Simulation summary

At the DFT-PBEsol level, Mg-Zr co-doped wurtzite GaN with 16.7% Mg and 16.7% Zr on the cation sites ((0001)-oriented film at +2% biaxial strain, single Ga₃₂Mg₈Zr₈N₄₈ special quasirandom structure) (remark: the same calculation in r2SCAN+rVV10 missed its lab check) shows an ion-clamped dielectric constant perpendicular to c of 6.40 and an ion-clamped dielectric constant parallel to c of 6.58. According to BEEF-vdW on rescaled rev-vdW-DF2 geometries, outward diffusion of O at the Ru/Si-terminated CsCl-type RuSi(110) surface (1.4 O nm⁻², initial state: lowest-energy site 2.15–4.3 Å deep, final state: lowest-energy site ≤ 2.15 Å deep) (remark: not checked against measurements) has a zero-point-exclusive overall barrier height of 0.38 eV. According to PBEsol on r²SCAN geometries, glide on (110) with slip vector 1/2[11̄1] in Ta in No. 229 (2% in-plane biaxial compression) (remark: not checked against measurements) has a γ_usf with in-plane atomic positions held fixed and relaxation along the plane normal of 744 mJ/m². At the ωB97M-V//r²SCAN+rVV10 level, CF₂ on an AlN(0001) slab with NH₂ on three out of four top Al atoms and NH₃ on the others (coverage 1.00 per nm², reacted: CHF2 (with H from the surface, on N)) (remark: not checked against measurements; the slab has an unscreened polarization field; other products may be lower) shows an E_ads for reactive adsorption from the gas phase (negative if exothermic) of -2.66 eV. According to ωB97X-D3(BJ), the gas-phase protolysis TaF5 + H2O2 → Ta(OOH)F4 + HF has a Ta–O internuclear separation for the new bond in the first-listed product of 1.96 Å, a BO_Mayer(Ta–O) of the new bond in product 1 of 1.30, a Hirshfeld charge q(Ta) in the first product of 0.93 e, a length of the newly formed H–F bond in the second product of 0.93 Å and a H–F Mayer bond order in the second product (new bond) of 0.97. At the scalar-relativistic PBE0 level, the Ca + Rb system (two neutral atoms in free space) (lowest potential curve found, separated-atom asymptote set to zero) (remark: not checked against measurements) shows an interatomic potential at 0.6 Å of 771.8 eV, an interatomic potential at 0.7 Å of 486.1 eV, an interatomic potential at 0.8 Å of 318.9 eV, an interatomic potential at 0.9 Å of 211.7 eV, an interatomic potential at 1 Å of 141.8 eV and an interatomic potential at 1.1 Å of 98.44 eV. According to PBEsol ΔSCF on r²SCAN+rVV10 geometries, a Cl atom (bonded to Al, and to Ru of the surface) of intact adsorbed AlCl3 on Ru(0001), with a quarter layer of O in hcp hollows (2×2) (coverage 0.99 per nm²) (remark: not checked against measurements) has a Cl 2p3/2 core-electron binding energy shift (ΔCEBE) relative to Cl bound to Al in an isolated AlCl₃ molecule once the adsorbate-free substrate's work function is added of -2.34 eV. At the HSE06 band edges on the r²SCAN+rVV10 line-up level, the short-circuited CoSi₂(001)/wz-AlN(0001)/CoSi₂(001) heterostructure with each electrode terminated by its Co plane (ferroelectric thickness 8 cation layers, mismatch strain applied to fluorite-phase CoSi₂, abrupt junctions, one domain) (remark: this method missed its lab check; an electrode reconstructed) shows a Φ_n (P pointing away from the interface) of 3.70 eV, an electron Schottky barrier height with polarization pointing toward the interface of 2.28 eV, a depth of the valence-band maximum below the electrode Fermi level (P away from the interface) of 1.93 eV and a hole Schottky barrier height with polarization pointing toward the interface of 3.35 eV. At the DFT-HSE06 level, nitrogen at an interstitial site in monoclinic HfO₂ in No. 14 (most stable configuration on the diffusion path) (remark: not checked against measurements) shows a relaxation volume in charge state +3 with the Fermi level at the valence band maximum of 8.3 Å^3 and a defect relaxation volume in charge state +3 at E_F = E_CBM of 8.5 Å^3. According to DD-PBE0 + transition-state theory with r²SCAN prefactors, V_O in a-InGaZnO₄ (cooling rate 270 K/ps) (structure 4, 168 atoms per cell) (remark: a learned potential made the glass; not checked against measurements; corrected for the glass's own relaxation) has a diffusion activation energy of the defect (charge state +2, 100–400 °C) of 1.83 eV and a log₁₀(D₀ / cm² s⁻¹) for charge state +2, 100–400 °C of -1.4. According to RPBE//PBE0-D3(BJ), the gas-phase reaction C2H6 → 2 CH3 has a reaction enthalpy Δ_rH at T = 298 K of 347.4 kJ/mol. According to scalar-relativistic MP2, the As + Cs system (two neutral atoms in free space) (lowest potential curve found, separated-atom asymptote set to zero) (remark: not checked against measurements) has an interatomic potential at 1.3 Å of 68.30 eV, an interatomic potential at 1.4 Å of 46.78 eV, an interatomic potential at 1.5 Å of 31.88 eV, an interatomic potential at 1.6 Å of 21.60 eV, an interatomic potential at 1.8 Å of 9.736 eV and an interatomic potential at 2 Å of 4.280 eV. According to DFT-PBEsol, a single W adatom on Pt(111) (unreacted with the surface) (remark: the same calculation in r2SCAN+rVV10 missed its lab check) has an energy released on adsorbing a free atom from vacuum (positive if exothermic) of 7.06 eV. According to DFT-HSE06, a complex of a substitutional phosphorus impurity at the silicon site and a substitutional boron impurity at the silicon site in zinc-blende SiC (ground-state structure at each charge state q) (remark: not checked against measurements) has a formation energy relative to the unstrained crystal at -1.5% hydrostatic volume strain, defect charge 0 of -202 meV, a formation energy relative to the unstrained crystal at +1.5% hydrostatic volume strain, defect charge 0 of 194 meV, a ΔE_f at -2% biaxial strain in the (001) plane, lowest-energy defect orientation, q = 0 of -367 meV, a ΔE_f at +2% biaxial strain in the (001) plane, lowest-energy defect orientation, q = 0 of 339 meV, a change in defect formation energy at -1% strain under uniaxial stress along [110] for charge state 0, most favorable orientation of -97 meV and a change in defect formation energy at +1% strain under uniaxial stress along [110] for charge state 0, most favorable orientation of 88 meV. According to scalar-relativistic r²SCAN, the Li + Si system (two neutral atoms in free space) (lowest potential curve found, separated-atom asymptote set to zero) (remark: not checked against measurements) has an interatomic potential at 0.6 Å of 90.74 eV, an interatomic potential at 0.7 Å of 54.92 eV, an interatomic potential at 0.8 Å of 34.85 eV, an interatomic potential at 0.9 Å of 23.21 eV, an interatomic potential at 1 Å of 16.13 eV and an interatomic potential at 1.1 Å of 11.55 eV. According to DD-r²SCAN, a substitutional silicon impurity at the boron site in cubic BN (ground-state structure at each charge state q) (remark: not checked against measurements) has a relaxation volume in charge state -1 with the Fermi level at the valence band maximum of 10.3 Å^3, a defect relaxation volume in charge state -1 at E_F = E_CBM of 9.7 Å^3, a lowest (most negative or least positive) strain derivative of the formation energy among defect orientations, (001) biaxial tension, charge state -1, Fermi level at the valence band maximum of -418 meV/%, a (dE_f/dε_∥)_max over orientations, (001) biaxial strain, tension positive, q = -1, E_F = E_VBM of -411 meV/%, a lowest slope of formation energy vs. tensile strain among defect orientations, uniaxial stress along [110], charge -1, Fermi level at the valence band maximum of -283 meV/% and a maximum strain derivative of the defect formation energy over orientations, uniaxial tension along [110], charge state -1, Fermi level at the VBM of -132 meV/%. According to ωB97X-D3(BJ), gaseous PFBr (name: bromofluorophosphorus) has a ZPVE of 0.096 eV. At the r²SCAN+rVV10 level, zinc blende Ga₀.₇₅Sc₀.₂₅N doped with 4.17% B on the cation sites (zero stress, one Ga₃₄Sc₁₂B₂N₄₈ special quasirandom structure (SQS)) shows an effective coordination number around N of 3.7 and an average bond length of N of 1.944 Å. According to HSE06 on r²SCAN+rVV10 geometries, a 0°-aligned MoSe₂/MoSe₂ bilayer (bottom layer AbA, top layer BcB) (in-plane lattice strained -4% along both axes, site letters run upward, cations lowercase and anions uppercase) (remark: not checked against measurements) has a theoretical bandgap energy of 1.72 eV. At the DFT-r2SCAN level, vacancy-assisted diffusion of substitutional iron on gallium sites in GaN (path: the lowest for long-range travel within one plane, charge -3) (remark: a rival form or path lies close; the supercell may bias an open shell's anisotropy; not checked against measurements) shows a biaxial strain sensitivity of the activation energy for migration, (001) plane, tension positive of 109 meV/%, a (∂E_m/∂ε)_min over orientations, uniaxial stress along [100], tension positive of -7 meV/% and an upper limit over orientations of the slope of hopping barrier versus tensile strain, uniaxial loading along [100] of 125 meV/%. According to CCSD(T)//ωB97X-D3(BJ), the gas-phase dissociative electron attachment e⁻ + SnCl2I → SnCl2 + I⁻ (remark: not checked against measurements) has a reaction threshold energy from thermochemistry at 0 K of -2.26 eV. At the r²SCAN+rVV10 level, the band of the O-H stretch of hydrogen-bonded OH bonded to Si (2 modes per cell) at the reacting site after the step O-H* + Si(nPr)(OMe)3 → O-Si(nPr)(OMe)2* + MeOH on a-SiO₂ terminated by OH at an areal density of 4.1 nm⁻² (1.5 nm² surface cell) (remark: such values missed their lab check in r2SCAN+rVV10; one small patch, and a learned potential made the glass; the product may have lower forms) shows a harmonic wave number of the lowest-energy mode in the band of 3410 cm^-1, a harmonic wavenumber of the highest mode in the band of 3441 cm^-1, a harmonic vibrational frequency for an electric field normal to the surface of 3435 cm^-1 and an infrared absorption wavenumber (harmonic approx., in-plane field) of 3422 cm^-1. According to DFT-r2SCAN, interstitial H atom in the vicinity of the a-Al₂O₃/a-InGa₃Zn₂O₈ interface (host a-InGa₃Zn₂O₈, depth from interface 1: 0.9 Å, bonded neighbors: 1 O at q = +1, 1 Ga and 1 Zn at q = -1, Fermi level: VBM of a-InGa₃Zn₂O₈, reservoir: H₂ molecules) (remark: one site in one model; its depth differs with its charge; not checked against measurements) has a formation energy (q = -1) of 2.95 eV. According to LC-ωPBE-D3(BJ)/SMD//B3LYP-D4, the formation of SiH₃(NH₂) and SiF(NH₂)(NHSiH₃)₂ from HF and Si(NH₂)(NHSiH₃)₃ in aqueous solution (undissociated species, c = 1 mol/L, pure H2O as implicit solvent only) (remark: checked against only a few measurements; the continuum hydrates HF too weakly) has a reaction Gibbs energy Δ_rG at 25 °C of -74.7 kJ/mol.